Task: estimate the RPBE//rev-vdW-DF2 result for the reaction SiF* + H* → HF* + Si* on Si/Ti-terminated C54-TiSi2(131) (axes a < b < c) (remark: only an estimate, as no saddle converged).
Answer: activation barrier with respect to the separately adsorbed reactants 0.81 eV